DFT results

hexagonal Pd2Si(0001) deposited on cubic C(111); r²SCAN+rVV10 with HSE06 band edges (remark: this method failed a lab check: a barrier's change between two metals on one substrate); electron barrier: 4.18 eV; hole barrier: 1.13 eV
V(110)–YOF(0001) interface; r²SCAN+rVV10; spacing: 2.21 Å
CsCl-type HoHg(110)/rhombohedral Al2O3(01-12) stack; r²SCAN+rVV10 (remark: this method failed a lab check: work of separation); work of separation: 1.41 J/m²
Pm-3m VTc(100) on Fd-3m ZnGa2O4(100), fit 2; r²SCAN+rVV10 with HSE06 band edges (remark: this method failed a lab check: a barrier's change between two metals on one substrate); electron barrier: 1.05 eV; hole barrier: 3.37 eV
ordered InBr0.5Cl0.5 (Pmc2_1); HSE06 hybrid DFT; assured density-of-states mass of the holes in HSE06: 0.80 mₑ
cubic SrS(100)/cubic PbSe(100) junction; r²SCAN+rVV10 with HSE06 band edges; valence offset (film less substrate): -1.78 eV; conduction offset (film less substrate): 1.33 eV
MAX-phase Ti2AlN(0001) deposited on tetragonal SnO(001); r²SCAN+rVV10 with HSE06 band edges (remark: this method failed a lab check: a barrier's change between two metals on one substrate); electron barrier: -0.106 eV; hole barrier: 0.348 eV
InxGa1−xAs (x = 0.6875)/In0.5Ga0.5As0.75Sb0.25 (substrate: In0.75Al0.25As(001)); HSE06 with spin–orbit coupling; electron barrier from the first layer into the second: 0.196 eV; hole barrier from the first layer into the second: -0.208 eV; calculated first layer's gap: 0.405 eV; calculated second layer's gap: 0.393 eV
Re(0001)–rutile-type GeO2(110) interface; r²SCAN+rVV10 (remark: this method failed a lab check: a work of adhesion's change between two substrates); work of separation: 1.51 J/m²; work of adhesion (at most twice the metal's surface energy): 1.51 J/m²; contact angle: 122 degrees
(001) Cd3GeO5 surface (P4/nmm); r2SCAN meta-GGA; surface energy: 1.12 J/m2
amorphous P0.5Zr0.5O1.37N0.59/4H-SiC gate stack; r²SCAN with hybrid band edges (remark: a learned potential made the glass; this method failed a lab check: barrier for electrons); electron barrier: 1.05 eV
rhombohedral Bi(01-12)/rock-salt CdO(100) stack; r²SCAN+rVV10 (remark: this method failed a lab check: work of separation); work of separation: 0.739 J/m²
rock-salt MgO(100)/zinc-blende ZnTe(110) junction; r²SCAN+rVV10 with HSE06 band edges; valence offset (film less substrate): -1.14 eV; conduction offset (film less substrate): 3.52 eV
monolayer ZrSSe stacked on monolayer PtTeS; HSE06 with r²SCAN's spin-orbit shift; calculated lower sheet's gap: 1.23 eV; calculated upper sheet's gap: 1.38 eV
Fm-3m CaO(100) on P-3m1 CaMg2N2(10-11); r²SCAN+rVV10; work of separation: 1.46 J/m²; shortest distance across: 2.00 Å; interface dipole: -0.349 eV
B1 NaI(100)/hexagonal PrBr3(11-20) stack; r²SCAN+rVV10; work of separation: 0.127 J/m²; shortest distance across: 3.25 Å; interface dipole: 0.151 eV